According to r²SCAN+rVV10, a free-standing La2O3 (0001) thin film of 6 cation layers (hexagonal, P-3m1) (indexed on a 3.9 × 3.9 × 6.1 Å cell, 2×2 cell, bare, doped with 1 Si for La and 1 N for O per 53 Å² cell, dopants in the outermost cation layer) (remark: not checked against measurements; includes a lasting rearrangement of the host; the k-mesh can miss a band edge) has an ionization energy of the surface near the dopants of 3.99 eV, a far-side ionization potential (IP) of 4.45 eV, an electron affinity of the surface near the dopants of 1.32 eV, a surface electron affinity on the side of the slab furthest from the dopant atoms of 1.78 eV and a theoretical E_g (counting any surface states) of 2.67 eV. At the ωB97X-D3(BJ) level, gaseous CoEt(CO)4⁻ (doublet, rearranged, anion of: tetracarbonyl(ethyl)cobalt) shows a charge on the Co atom from Hirshfeld population analysis (HPA) of -0.10 e and a Hirshfeld N_α − N_β for the Co atom of 0.65. According to LC-ωPBE-D3(BJ)/SMD//B3LYP-D4, the B(OH)2-OSi(OH)3 + OH⁻ reaction in water (B–O cleavage, borosilicate glass cluster model) (no additional explicit H2O molecules, 1 mol/L etchant, associative route) (remark: this method missed its lab check; with so few waters the barrier may be far off) has an overall free-energy barrier ΔG‡ (25 °C, largest climb from the reactants or any earlier minimum) of 59.9 kJ/mol and a log10 of the per-bond transition state theory rate in s⁻¹ at 25 °C in 1 M etchant of 2.3. At the harmonic transition-state theory on rev-vdW-DF2 level, the surface reaction N2O* → N2* + O* on the (111) face of rhodium at an initial methylcyclopentadienyl (MeCp) coverage of 1.9 nm⁻² (1.57 nm² of surface per periodic cell) (remark: this method missed its lab check on clean surfaces' barriers) shows a log10 k_f(200 °C) in s⁻¹ of 12.5, a log10 k_f(300 °C) in s⁻¹ of 12.6, a log10 k_f(400 °C) in s⁻¹ of 12.8, a log10 of the backward rate constant in site⁻¹ s⁻¹ at 300 °C and unit coverages of -7.9 and a log10(reaction probability per collision from the gas) at 300 °C, site blocking by the layer ignored of 0.0. At the optB88-vdW//rev-vdW-DF2 level, the reaction Ni(dmap)2* → Ni(dmap)* + dmap* on Ni/Si-terminated NiSi(111) (dmap: 1-dimethylamino-2-propoxide) (remark: the same calculation in rev-vdW-DF2 missed its lab check) shows a transition-state level on the energy profile, with the gas-phase reactant as zero of -4.63 eV. According to PBEsol ΔSCF on r²SCAN+rVV10 geometries, a surface Al atom (bonded to 3 O, and to O of the adsorbate; 0.3 Å above the adsorbate-free surface's top heavy atom) beside intact adsorbed COS on pristine (0001) facet of α-phase Al2O3 (coverage = 0.73/nm2) (remark: its lab check passed, but had no case like this) has an E_B(Al 2p3/2) − E_B(substrate Al 2p3/2) of 0.31 eV. According to DD-RSH-CAM, C at the P position in cubic InAl3P4 (P-43m, no. 215) (ordered alloy) (remark: this method missed its lab check) has a max. stable charge state q of 0.00 e and a lower limit of the stable charge states of -1 e. According to HSE06 hybrid DFT, W at the Hf position adjacent to Sc at the Hf position in m-hafnium(IV) oxide (ground-state structure at each charge state q) (remark: not checked against measurements) has an algebraically smallest eigenvalue of P_ij, the elastic dipole tensor, in the +1 charge state with E_F at the valence-band edge (positive if the crystal expands) of -10.7 eV, a second-largest principal value of the elastic dipole tensor P_ij at q = +1 with the Fermi level at the valence band edge (positive sign for expansion) of -7.2 eV and a maximum eigenvalue of the elastic dipole tensor P_ij for q = +1 and E_F = E_VBM (positive = expansive) of -4.3 eV. At the DD-r²SCAN level, a Ga monovacancy adjacent to S at the N position in gallium mononitride (GaN) (net magnetization 1 μB (q = -1), 0 μB (q = -2)) (remark: such values missed their lab check) shows a vertical emission energy for radiative electron capture at charge state -1 of 0.84 eV, a vertical photoionization energy for electron emission from charge state -2 of 2.12 eV, a vertical emission energy for recombination of a valence band hole with the defect in charge state -2 of 1.57 eV and a vertical photoionization energy for hole emission from charge state -1 of 2.85 eV. According to rev-vdW-DF2 on r²SCAN+rVV10 geometries, one Kr atom in Zr2Al2O7 with an amorphous structure (closest guest–host pair Kr···O at 2.47 Å, in one cell's bottleneck centred 1.89 Å from the nearest atom of the glass without the guest) (remark: not checked against measurements; a learned potential made the glass; bonds of the glass change; a lower path may be missing) has a permeation energy barrier ΔE_perm (top of the easiest pathway through the glass, with the free gas as zero) of 6.20 eV and an E_a for diffusion (highest transition state on the easiest route through the glass vs. the most stable site) of 4.34 eV. According to r2SCAN meta-GGA, Pt at the Zn position in zinc monoxide (ZnO) (ground-state structure at each charge state q) (remark: not checked against measurements) has an algebraically smallest eigenvalue of P_ij, the elastic dipole tensor, in the +1 charge state with E_F at the valence-band edge (positive if the crystal expands) of 3.5 eV, a second-largest principal value of the elastic dipole tensor P_ij at q = +1 with the Fermi level at the valence band edge (positive sign for expansion) of 6.8 eV and a maximum eigenvalue of the elastic dipole tensor P_ij for q = +1 and E_F = E_VBM (positive = expansive) of 15.8 eV. According to ωB97M-V/C-PCM//B3LYP-D4, the reaction of H3O⁺(aq) with the SiGe model cluster SiH(OH)2-GeH3 that hydrolyzes the Si–Ge bond (explicit solvation by 3 extra waters, 1 molar etchant, direct channel, not via an adduct) (remark: this method missed its lab check; probably too high, as the hydronium must stay beside the bond; ωB97M-V's barriers for Ge and SiGe are far above those from measured etch rates) has an overall free-energy barrier ΔG‡ (25 °C, largest climb from the reactants or any earlier minimum) of 138.5 kJ/mol and a log10 of the per-bond transition state theory rate in s⁻¹ at 25 °C in 1 M etchant of -11.5. At the harmonic transition-state theory on r²SCAN+rVV10//rev-vdW-DF2 level, the reaction AlH3(N(CH3)3)* → AlH2(N(CH3)3)* + H* on Ir(111) precovered with 1.9 hfac per nm² (1.61 nm² cell, hfac: hexafluoroacetylacetonate) (remark: the same calculation in rev-vdW-DF2 missed its lab check on clean surfaces' barriers; may be too fast, as any rise to the separated fragments isn't counted) shows a log10(reaction probability per collision from the gas) at 300 °C, site blocking by the layer ignored of 0.0. According to r2SCAN meta-GGA, layered hexagonal (held flat) AlN with Zn on 16.7% of the cation sites and Ti on 16.7% of the cation sites (clamped to the wurtzite phase's (0001) plane at -3% biaxial strain, one quasi-random Al32Zn8Ti8N48 cell) (remark: not checked against measurements) has an a-axis lattice constant of 3.073 Å and a lattice parameter c of 4.810 Å. At the DD-r²SCAN level, Nb on Ga's site in zinc-blende GaP (F-43m) (net spin 1 μB at charge +1 and 2 μB at charge 0) (remark: such values missed their lab check) shows an emission bandwidth at 0 K for electron capture by a center of charge +1 of 0.14 eV and a photoluminescence linewidth at 0 K for recombination of a valence-band hole with the defect in charge state 0 of 0.14 eV. At the HSE06 on r²SCAN geometries level, an O atom (bonded to 3 Ga; 2.92 Å from the defect) at an O vacancy (charge +2; the missing O was bonded to 1 In and 2 Ga; nearest metals Ga at 2.4 Å, In at 2.5 Å, Ga at 2.5 Å, In at 3.1 Å and Ga at 3.6 Å) in amorphous In-Ga mixed oxide with a molar In-to-Ga ratio of 1:2 (remark: such values missed their lab check; a learned potential made the glass; includes a lasting rearrangement of the glass) shows a C_Q(¹⁷O) of 4.47 MHz.